Q: What does LAK on r2SCAN geometries give for an O atom (bonded to 1 In and 2 Ga; 3.34 Å from the defect) at interstitial H (charge -1; as H on metal; nearest metals Ga at 1.5 Å, Ga at 2.5 Å, In at 2.6 Å, In at 3.0 Å and In at 3.1 Å) in amorphous In-Ga-Zn oxide (In:Ga:Zn = 2:2:1) (remark: such values missed their lab check; a learned potential made the glass; usually not the lowest form at this charge; includes a lasting rearrangement of the glass)?
A: The quadrupole coupling C_Q of ¹⁷O is 2.51 MHz.

Q: What does r2SCAN+rVV10 give for co-substituted orthorhombic HfO2 (space group Pbcn, No. 60) with 3.12% La occupancy of the cation sites and 1.56% F occupancy of the anion sites (fully relaxed, single Hf31LaO63F SQS)?
A: The effective coordination number of F is 2.6 and the mean bond length of F is 2.221 Å.

Task: estimate the B2GP-PLYP-D3(BJ)//ωB97X-D3(BJ) result for the loss of H⁻ from SnH(NH2) on gas-phase electron attachment to leave neutral Sn(NH2) (remark: not checked against measurements).
Answer: thermochemical threshold energy at 0 K 2.10 eV

Task: estimate the DFT-r2SCAN result for a Pt atom occupying a Si lattice site in TaSi2 (tantalum disilicide) (space group P6_222).
Answer: Bader charge of Pt -1.39 e, magnetic moment of Pt 0.0 μB, relaxation volume 5.9 Å³, shortest Pt-Si distance 2.51 Å and shortest Pt-Ta distance 2.70 Å

Task: estimate the PBEsol ΔSCF on r2SCAN geometries result for the H-vacancy pair (H_{i}–V_{In}) in CuAu-type As2GaIn (In and Ga in alternate (001) planes (the real alloy is mostly random), charge -2, atom: As with 2 Ga at 2.44 to 2.45 Å and 1 In at 2.61 Å, 2.3 Å from the defect) (remark: such values missed their lab check; one k-point can split like atoms by about 0.3 eV).
Answer: core-level As 3d binding-energy shift (relative to the perfect crystal) -0.84 eV

Q: What does transition-state theory on optB88-vdW//r2SCAN+rVV10 give for the reaction C5H7O2* + H2O → Hacac + OH* at a full inhibitor layer of acetylacetone (enol) (bound by Hacac → C5H7O2* + ½ H2; 2.7 per nm²) on clean tungsten (110) surface (1.48 nm² surface unit cell, gas-phase pressure of 10 Pa) (remark: r2SCAN+rVV10 missed its lab check on layers' densities and losses)?
A: The Arrhenius activation energy of the reaction from the adsorbed state (250 °C) is 0.44 eV, the log10 of the rate constant of the reaction from the adsorbed state in s⁻¹ (250 °C) is 8.6, the log10 of the reverse rate constant in s⁻¹ (250 °C) is 12.1, the Arrhenius activation energy of desorption of the gaseous product (250 °C) is 1.94 eV, the log10 of the rate constant of desorption of the gaseous product in s⁻¹ (250 °C) is 2.0 and the log10 of the reaction probability per collision (250 °C) is -16.6.

Q: What does r2SCAN + SOC give for α-Al3Y (remark: not checked against measurements)?
A: The squared Drude plasma energy (along a) is 12.6 eV² and the squared Drude plasma energy (along c) is 32.7 eV².

Q: What does HSE06-D3//r2SCAN+rVV10 give for AlMe2Cl adsorbed on fluorinated wurtzite ZnO(10-10), with 11.9 F per nm² (associative (non-dissociative) adsorption at 0.75 nm⁻²) (remark: not checked against measurements; the surface is metastable, as it has a lower form; at best metastable, as a reacted form is lower in r2SCAN+rVV10; a bond of the surface opens)?
A: The adsorption energy (against half a free [AlMe2Cl]2 molecule) is -1.25 eV.

Q: What does harmonic transition-state theory on rev-vdW-DF2 give for AlHI* dissociation to AlI* + H* at the (110) surface of molybdenum (remark: this method missed its lab check on barriers)?
A: The log10 of the backward rate constant in s⁻¹ (300 °C, per site at unit coverages) is 11.0.

Q: What does optB88-vdW//rev-vdW-DF2 give for dissociation of adsorbed MoOI2 into MoI2* and O* on Si-terminated Mo3Si(110) (remark: the same calculation in rev-vdW-DF2 missed its lab check; the saddle has no imaginary mode on a rigid slab)?
A: The activation barrier from the adsorbed reactant is 0.84 eV.

Task: estimate the transition-state theory on ωB97M(2)//PBE0-D3(BJ) with Lindemann falloff result for the gas-phase reaction Ti(N(CH3)2)4 → TiH(N(CH3)2)3 + CH3NCH2 (remark: the same calculation in ωB97M-V missed its lab check on main-group rates).
Answer: log10 of the rate constant in s⁻¹ (300 °C, in 100 Pa of N2) -5.3

Q: What does B3LYP-D4/C-PCM give for the second transition state in the aqueous cleavage of the Si-O bond of Si(CH3)3-OSiH3 (a cluster model of a low-k organosilicate) by F⁻ with NH4⁺ (3 further explicit waters, etchant at 1 mol/L, its parts already together, associative path; at this point: Si-O breaks)?
A: The Si-O distance (bond to the leaving group) is 2.354 Å and the magnitude of the imaginary frequency is 106 cm-1.

Q: What does r2SCAN+rVV10//rev-vdW-DF2 give for the reaction Mo((CH3)3CNH)(NH2)* + H* → Mo(NH2)* + (CH3)3CNH2* on Mo/N-terminated β-Mo2N(001) (remark: the same calculation in rev-vdW-DF2 missed its lab check; the program warned about an electronic state; only an estimate, as no saddle converged)?
A: The activation barrier from the separately adsorbed reactants is 1.77 eV.

Q: What does rev-vdW-DF2 give for H2 adsorbed on Al/Ni-terminated NiAl(110) precovered with 7.5 Cl per nm² (0.94 nm² cell)?
A: The net Bader charge on the adsorbate is -0.05 e, the work function change on adsorption is -0.10 eV and the highest harmonic wavenumber of the adsorbate is 2603 cm-1.

Q: What does r2SCAN with HSE06 band edges give for an interstitial Ar atom in t-zirconia (remark: a lower state may be missing; the carriers may be the host's own; the host's gap may be too narrow; the carriers probably lie mostly on the host's atoms)?
A: The transition level above valence band (+2/0) is 2.12 eV, the transition level below conduction band (+2/0) is 3.59 eV, the transition level above valence band (0/-1) is 5.15 eV and the transition level below conduction band (0/-1) is 0.56 eV.

Q: What does PBEsol on HSE06 geometries give for an O vacancy (charge +2; 2.9 Å into the amorphous Al2O3 from the interface at the N face (000-1) of Al0.25Ga0.75N; nearest its centre are Al at 2.2 Å, O at 2.2 Å and Al at 2.3 Å) in a stack of Al2O3/Al0.25Ga0.75N(0001) (remark: atoms' shifts narrowly missed their lab check; one small model of the interface; the glass has partly ordered; includes a wider rearrangement of the stack; atoms move off their sites)?
A: The initial-state O 1s binding-energy shift caused by the defect (mean over 2 atoms 2.9 Å from the defect's centre) is 0.77 eV, the initial-state O 1s binding-energy shift caused by the defect (one atom 3.0 Å from the defect's centre) is -0.52 eV, the initial-state O 1s binding-energy shift caused by the defect (one atom 3.1 Å from the defect's centre, the lower in value of 2 sorts there) is 0.42 eV, the initial-state O 1s binding-energy shift caused by the defect (one atom 3.1 Å from the defect's centre, the higher in value of 2 sorts there) is 0.73 eV, the initial-state O 1s binding-energy shift caused by the defect (one atom 3.2 Å from the defect's centre) is 0.55 eV and the initial-state O 1s binding-energy shift caused by the defect (one atom 3.3 Å from the defect's centre) is 0.45 eV.